{"formula": "NaGaTe2", "sg": "I-42d", "xc": "DFT (r2SCAN)", "lattice parameter a [Å]": 7.150, "cell length c [Å]": 10.58}
{"formula": "K2MgC2O6", "sg": "R-3m", "case": "Na substituting for Mg, sublattice concentration 1/4", "xc": "DFT (r2SCAN)", "lattice parameter a [Å]": 5.212, "cell length c [Å]": 17.28, "⟨d⟩ from the doped site to its 6 NNs [Å]": 2.314, "ΔV/V (per-atom volumes) [%]": 2.853}
{"formula": "HfV3Ga2N2", "sg": "P3m1", "xc": "DFT (PBEsol)", "lattice parameter a [Å]": 2.979, "cell length c [Å]": 12.84}
{"formula": "ZrTiCSe", "sg": "P63mc", "case": "Si substituting for C, sublattice concentration 1/8", "xc": "DFT (r2SCAN)", "lattice parameter a [Å]": 3.429, "cell length c [Å]": 12.13, "⟨d⟩ from the doped site to its 6 NNs [Å]": 2.478, "ΔV/V (per-atom volumes) [%]": 3.133}